Simulation summary

SnGe13 [#8], -3% biaxial strain in the (010) plane, other dimensions held
functional: LDA
remark: doubtful: the gap is so narrow that the bands may be crossed or inverted
calculated Eg (direct): 0.467 eV

ZrSnS4 [#156]
functional: PBE
remark: doubtful: it includes the strain energy of another functional's geometry
ΔEf: -0.95 eV per atom

SbBN2 [#12]
functional: HSE06
calculated E_gap: 0.62 eV

NbHf3O8 [#10], +1% uniaxial strain along [010]
functional: r2SCAN
distance from hafnium to the furthest atom in its first coordination sphere: 2.093 angstrom
average Poisson strain: -0.329 %